Calculated properties

We ran PBEsol on AgCu4(110) [#123] (thickness t = 7.6 Å) and found that its γ_surf is 1.58 J m⁻².
We ran r2SCAN+rVV10 on Pt4Ag [#87] and found that its average volume per atom is 15.4 Å³/atom.
When Ir incorporated on the Ge sublattice in scheelite-type hafnium germanate (25% Ir doping) is calculated with revTPSS, the calculated gap between the highest occupied and lowest unoccupied levels is 0.227 eV.
When neutral P on the Ga site (site 1 of 5) in Ga5AlP3Sb3 [#25] (periodic cell with 24 atoms) is calculated with r2SCAN, the mean radial shift ⟨Δr⟩ of the defect's first neighbours (negative if inward) is 0.060 angstrom and the largest displacement magnitude among host-lattice atoms is 0.079 angstrom.
We ran r2SCAN on Zr3SiGe2 [#15] and found that its calculated band gap is 0.00 eV.
When Ti5In2Bi(100) [#139] (thickness t = 8.4 Å) is calculated with HISS (remark: doubtful: it includes the strain energy of another functional's geometry), the γ_surf is 1.50 J m⁻².
When Ca2Zn4Ga3Si [#115] is calculated with PBEsol (remark: doubtful), the density of states N(E) averaged over approximately EF ± 0.4 eV is 0.300 states/eV per atom.
When Mg4WTe3O16 [C2] is calculated with HSE06, the calculated band gap is 4.29 eV.
We ran PBEsol on P incorporated on the N sublattice (site 2 of 4) in Hf2Ti3CN4 [#107] (1 in every 20 substituted) and found that its substitutional energy is 4.43 eV.
When RhAuSn2(10-10) [#164] (thickness t = 10.8 Å) is calculated with r2SCAN, the WF is 4.41 eV.
We ran PBEsol on Rb2AgBr3Cl [Amm2] and found that its density of states N(E) averaged over approximately EF ± 0.4 eV is 0.322 states/eV per atom, its Hill shear modulus is 6.12 GPa, its modulus of elasticity (Hill average) is 15.53 GPa and its νH is 0.269.
We ran HSE06 on I incorporated on the Te sublattice (site 1 of 2) in Sc4SiTe3 [#139] (1 in every 15 substituted) and found that its density of states N(E) averaged over approximately EF ± 0.4 eV is 0.375 states/eV per atom.